Calculated properties

Q: What does DFT-PBEsol give for trigonal Sn2BO3Br [P321]?
A: The hole mass (harmonic mean over directions) is 0.976 m_e.

Q: What does SCAN+rVV10 give for tetragonal ZnMgGe2P4 [I-4]?
A: The hole mass (harmonic mean over directions) is 0.258 m_e.

Task: estimate the DFT-r2SCAN result for orthorhombic RbCs3Ge2Cl6Br2 [Amm2].
Answer: hole mass (harmonic mean over directions) 0.235 m_e

Task: estimate the DFT-PBEsol result for trigonal Al4P3As [P3m1].
Answer: hole mass (harmonic mean over directions) 0.364 m_e, shear modulus (Hill average) 42.37 GPa, Young's modulus (Hill average) 108.6 GPa, elastic constant C11 145.8 GPa and elastic constant C12 58.37 GPa

Q: What does vdW-DF2 give for a sheet of Zr2Sn2S7Se [Pm] (1 layer)?
A: The hole mass (harmonic mean over directions) is 0.384 m_e.

Task: estimate the DFT-HSE06 result for monoclinic lanthanum gold sulfide LaAuS2 [C2/m] (remark: doubtful).
Answer: hole mass (harmonic mean over directions) 0.711 m_e

Task: estimate the DFT (LDA) result for orthorhombic cesium aluminum hydride CsAlH2 [Cmcm].
Answer: hole mass (harmonic mean over directions) 0.277 m_e

Task: estimate the PBEsol+D3(BJ) result for C3Sn3Si2 [Cm].
Answer: hole mass (harmonic mean over directions) 0.278 m_e